Calculated properties

magnesium manganese tin oxide (Mg₂MnSnO₆) (space group Ibca) / r2SCAN+U+rVV10 / formation enthalpy: -2.4 eV per atom